Computed values

## Ga3N2As in R3
PET-OMat-S (machine-learned potential) results
mean atomic volume: 15 Å^3/atom